We ran r2SCAN meta-GGA on the (11-20) surface of HfAuZn4 [P6/mmm] (4.3 Å film) and found that its DOS near E_F (about ±0.2 eV) is 0.635 states/eV per atom. When the (1 1 0) surface of tetragonal Pb2CdSnTe4 [P4mm] (15.8 Å thick film) is calculated with DFT-LDA, the DOS near E_F (about ±0.2 eV) is 0.103 states/eV per atom. We ran DFT (PBEsol) on the (110) surface of V3Cr2Ru [P4/mmm] (6.2 Å film) and found that its DOS near E_F (about ±0.2 eV) is 1.341 states/eV per atom. When the (0001) surface of rhombohedral Rh [R-3m] (4.4 Å thick film) is calculated with DFT (PBEsol), the DOS near E_F (about ±0.2 eV) is 1.772 states/eV per atom. When monoclinic Ir2Rh3 [P21/m] is calculated with WC, the DOS near E_F (about ±0.2 eV) is 1.140 states/eV per atom. We ran DFT (PBEsol) on the (10-11) surface of hexagonal Mn3Ge [P63/mmc] (12.0 Å thick film) (remark: doubtful) and found that its DOS near E_F (about ±0.2 eV) is 1.010 states/eV per atom, its DOS spin polarization near E_F is 7.72 % and its maximum spin magnetic moment on a single atom is 2.656 Bohr magnetons. We ran DFT (PBEsol) on the (11-20) surface of NbInS2 [P-6m2] (6.6 Å film) and found that its DOS near E_F (about ±0.2 eV) is 0.397 states/eV per atom. When a thin film exposing the (100) face of BaPdGe3 (thickness ~9 Å, Pt replacing the outermost Pd atoms) is calculated with BLYP (remark: doubtful), the DOS near E_F (about ±0.2 eV) is 0.415 states/eV per atom.